{"formula": "amorphous InGaZnO4 with a low mass density of 4.75 g cm⁻³", "case": "In atom (bonded to 5 O; to 6 O without the defect; 2.17 Å from the defect) at an O vacancy (charge +2; the missing O was bonded to 2 In, 1 Ga and 1 Zn; nearest metals Ga at 2.1 Å, In at 2.2 Å, In at 2.7 Å, Zn at 2.9 Å and Ga at 3.1 Å)", "xc": "HSE06 on r²SCAN geometries", "remark": "such values missed their lab check, which had only other elements; a learned potential made the glass; includes a lasting rearrangement of the glass", "¹¹⁵In quadrupolar coupling constant C_Q [MHz]": 406}
{"formula": "amorphous mixed oxide of indium, gallium and zinc in the atomic proportions 2:2:1", "case": "In atom (bonded to 7 O; 3.27 Å from the defect) at interstitial H (charge -1; as a hydroxyl; nearest metals Zn at 2.6 Å, In at 2.7 Å, In at 2.8 Å, In at 3.0 Å and Ga at 3.2 Å)", "xc": "LAK on r²SCAN geometries", "remark": "such values missed their lab check, which had only other elements; a learned potential made the glass; metals trap two of the electrons, and in HSE06 such forms are almost never as stable as charge +1; includes a lasting rearrangement of the glass", "¹¹⁵In quadrupolar coupling constant C_Q [MHz]": 233}
{"formula": "amorphous mixed oxide of indium, gallium and zinc in the atomic proportions 2:1:1", "case": "In atom (bonded to 6 O at 2.10 to 2.44 Å), defect-free quenched configuration #4", "xc": "r²SCAN", "remark": "such values missed their lab check, which had only other elements; a learned potential made the glass", "¹¹⁵In quadrupolar coupling constant C_Q [MHz]": -178, "asymmetry ηQ of the quadrupole coupling tensor": 0.88}
{"formula": "amorphous mixed oxide of indium, gallium and zinc in the atomic proportions 4:1:1", "case": "In atom (bonded to 6 O at 2.06 to 2.47 Å), defect-free quenched configuration #4", "xc": "r²SCAN", "remark": "such values missed their lab check, which had only other elements; a learned potential made the glass", "¹¹⁵In quadrupolar coupling constant C_Q [MHz]": 208, "asymmetry ηQ of the quadrupole coupling tensor": 0.17}
{"formula": "amorphous In-Ga oxide (In:Ga = 1:2)", "case": "In atom (bonded to 5 O; 2.15 Å from the defect) at an O vacancy (charge 0; the missing O was bonded to 4 In; nearest metals In at 1.9 Å, In at 2.1 Å, In at 2.2 Å, Ga at 3.3 Å and In at 3.6 Å)", "xc": "HSE06 on r²SCAN geometries", "remark": "such values missed their lab check, which had only other elements; a learned potential made the glass", "¹¹⁵In quadrupolar coupling constant C_Q [MHz]": -162}
{"formula": "amorphous mixed oxide of indium, gallium and zinc in the atomic proportions 4:2:3", "case": "In atom (bonded to 5 O at 2.07 to 2.17 Å), defect-free quenched configuration #3", "xc": "r²SCAN", "remark": "such values missed their lab check, which had only other elements; a learned potential made the glass", "¹¹⁵In quadrupolar coupling constant C_Q [MHz]": -254, "asymmetry ηQ of the quadrupole coupling tensor": 0.56}
{"formula": "a-InZnO (In:Zn = 5:1)", "case": "In atom (bonded to 5 O at 2.10 to 2.33 Å), defect-free quenched configuration #1", "xc": "LAK on r²SCAN geometries", "remark": "such values missed their lab check, which had only other elements; a learned potential made the glass", "¹¹⁵In quadrupolar coupling constant C_Q [MHz]": -271}
{"formula": "amorphous mixed oxide of indium, gallium and zinc in the atomic proportions 1:1:2", "case": "In atom (bonded to 6 O; 3.68 Å from the defect) at an O vacancy holding one H (charge -1; as H on metal; the missing O was bonded to 1 In, 1 Ga and 2 Zn; nearest metals Zn at 2.1 Å, In at 2.3 Å, Zn at 2.3 Å, Ga at 2.5 Å and Ga at 3.4 Å)", "xc": "LAK on r²SCAN geometries", "remark": "such values missed their lab check, which had only other elements; a learned potential made the glass; metals trap two of the electrons, and in HSE06 such forms are almost never as stable as charge +1; includes a lasting rearrangement of the glass", "¹¹⁵In quadrupolar coupling constant C_Q [MHz]": 181}
{"formula": "a-InGaO (In:Ga = 3:1)", "case": "In atom (bonded to 6 O; 3.06 Å from the defect) at interstitial H (charge -1; as H on metal; nearest metals In at 1.8 Å, In at 2.1 Å, In at 3.1 Å, In at 3.5 Å and In at 3.7 Å)", "xc": "HSE06 on r²SCAN geometries", "remark": "such values missed their lab check, which had only other elements; a learned potential made the glass; usually not the lowest form at this charge", "¹¹⁵In quadrupolar coupling constant C_Q [MHz]": 167}
{"formula": "amorphous In-Zn oxide (In:Zn = 1:3)", "case": "In atom (bonded to 6 O at 2.12 to 2.30 Å) (the lower in coupling of 2 such), defect-free, quenched sample 3", "xc": "r²SCAN with semicore states", "remark": "such values missed their lab check, which had only other elements; a learned potential made the glass", "¹¹⁵In quadrupolar coupling constant C_Q [MHz]": -74}
{"formula": "amorphous-phase In2O3", "case": "In atom (bonded to 5 O at 2.08 to 2.22 Å), defect-free quenched configuration #4", "xc": "r²SCAN", "remark": "such values missed their lab check, which had only other elements; a learned potential made the glass", "¹¹⁵In quadrupolar coupling constant C_Q [MHz]": 186, "asymmetry ηQ of the quadrupole coupling tensor": 0.62}
{"formula": "amorphous mixed oxide of indium, gallium and zinc in the atomic proportions 3:2:1", "case": "In atom (bonded to 5 O; 3.49 Å from the defect) at interstitial H (charge +1; as a hydroxyl; nearest metals Ga at 2.4 Å, Ga at 2.7 Å, In at 2.8 Å, Ga at 3.1 Å and Ga at 3.4 Å)", "xc": "LAK on r²SCAN geometries", "remark": "such values missed their lab check, which had only other elements; a learned potential made the glass", "¹¹⁵In quadrupolar coupling constant C_Q [MHz]": 229}
{"formula": "amorphous In-Ga-Zn oxide (In:Ga:Zn = 10:1:1)", "case": "In atom (bonded to 6 O at 2.09 to 2.25 Å), defect-free, quenched sample 2", "xc": "LAK on r²SCAN geometries", "remark": "such values missed their lab check, which had only other elements; a learned potential made the glass", "¹¹⁵In quadrupolar coupling constant C_Q [MHz]": 133}
{"formula": "amorphous mixed oxide of indium, gallium and zinc in the atomic proportions 2:1:2", "case": "In atom (bonded to 6 O at 2.08 to 2.63 Å), defect-free quenched configuration #2", "xc": "HSE06 on r²SCAN geometries", "remark": "such values missed their lab check, which had only other elements; a learned potential made the glass", "¹¹⁵In quadrupolar coupling constant C_Q [MHz]": -137}
{"formula": "amorphous mixed oxide of indium, gallium and zinc in the atomic proportions 5:1:6", "case": "In atom (bonded to 6 O at 2.15 to 2.32 Å), defect-free quenched configuration #1", "xc": "r²SCAN", "remark": "such values missed their lab check, which had only other elements; a learned potential made the glass", "¹¹⁵In quadrupolar coupling constant C_Q [MHz]": 105, "asymmetry ηQ of the quadrupole coupling tensor": 0.06}
{"formula": "a-InGaO (In:Ga = 1:1)", "case": "In atom (bonded to 5 O; 3.21 Å from the defect) at an O vacancy (charge +2; the missing O was bonded to 2 In and 1 Ga; nearest metals In at 2.1 Å, Ga at 2.5 Å, In at 2.6 Å, In at 3.2 Å and In at 3.3 Å)", "xc": "HSE06 on r²SCAN geometries", "remark": "such values missed their lab check, which had only other elements; a learned potential made the glass; includes a lasting rearrangement of the glass", "¹¹⁵In quadrupolar coupling constant C_Q [MHz]": 278}
{"formula": "amorphous mixed oxide of indium, gallium and zinc in the atomic proportions 3:1:1", "case": "In atom (bonded to 6 O; 3.30 Å from the defect) at interstitial H (charge +1; as a hydroxyl; nearest metals In at 2.5 Å, Zn at 2.6 Å, In at 2.8 Å, In at 2.8 Å and Zn at 2.8 Å)", "xc": "r²SCAN", "remark": "such values missed their lab check, which had only other elements; a learned potential made the glass; includes a lasting rearrangement of the glass", "¹¹⁵In quadrupolar coupling constant C_Q [MHz]": 188, "asymmetry ηQ of the quadrupole coupling tensor": 0.89}
{"formula": "amorphous mixed oxide of indium, gallium and zinc in the atomic proportions 3:1:2", "case": "In atom (bonded to 6 O; 3.69 Å from the defect) at interstitial H (charge -1; as H on metal; nearest metals Zn at 1.8 Å, In at 1.9 Å, In at 2.8 Å, Zn at 3.1 Å and Ga at 3.3 Å)", "xc": "r²SCAN", "remark": "such values missed their lab check, which had only other elements; a learned potential made the glass; usually not the lowest form at this charge", "¹¹⁵In quadrupolar coupling constant C_Q [MHz]": 96, "asymmetry ηQ of the quadrupole coupling tensor": 0.86}
{"formula": "a-InZnO (In:Zn = 2:1)", "case": "In atom (bonded to 5 O and 1 H; to 6 O without the defect; 1.90 Å from the defect) at an O vacancy holding one H (charge -1; as H on metal; the missing O was bonded to 3 In and 1 Zn; nearest metals Zn at 1.8 Å, In at 1.8 Å, In at 2.2 Å, Zn at 2.9 Å and In at 3.2 Å)", "xc": "HSE06 on r²SCAN geometries", "remark": "such values missed their lab check, which had only other elements; a learned potential made the glass; it may ionize in a larger cell; metals trap two of the electrons, and in HSE06 such forms are almost never as stable as charge +1", "¹¹⁵In quadrupolar coupling constant C_Q [MHz]": 130}